r2SCAN+rVV10 run on P63/mmc C(0001) on P63mc GaN(10-10), fit 3 finished: minimum distance across the interface d_min = 3.10 Å, interface dipole barrier = -0.588 eV
r2SCAN+rVV10 run on Fm-3m ErAs(100) on Pm-3m SrTiO3(100) finished: minimum distance across the interface d_min = 2.56 Å, interface dipole barrier = -0.0119 eV
r2SCAN+rVV10 run on cubic ZrW2(110)/cubic ZnS(110) junction finished: minimum distance across the interface d_min = 2.35 Å, interface dipole barrier = -0.0799 eV
r2SCAN+rVV10 run on cubic SrTiO3(100)/cubic CdS(100) junction finished: minimum distance across the interface d_min = 2.91 Å
r2SCAN+rVV10 run on cubic Pd3Sn(100)/cubic CaS(100) junction, fit 2 finished: minimum distance across the interface d_min = 2.41 Å, interface dipole barrier = 1.82 eV
r2SCAN+rVV10 run on Fd-3m C(111) on F-43m CdTe(110) finished: minimum distance across the interface d_min = 2.18 Å
r2SCAN+rVV10 run on Fm-3m Cu(111) on Fm-3m Li3Sb(111) finished: minimum distance across the interface d_min = 2.32 Å, interface dipole barrier = 2.34 eV
r2SCAN+rVV10 run on Fm-3m Au(100) on Cmcm ZrSi2(010) finished: minimum distance across the interface d_min = 2.42 Å